- La2Pd3CuGa4 (P-4m2): MVS (remark: doubtful) density of states within about 0.2 eV of the Fermi level 0.605 states/eV per atom
- Ag2Pd2Ba3 (Immm): DFT (LDA) density of states within about 0.2 eV of the Fermi level 0.475 states/eV per atom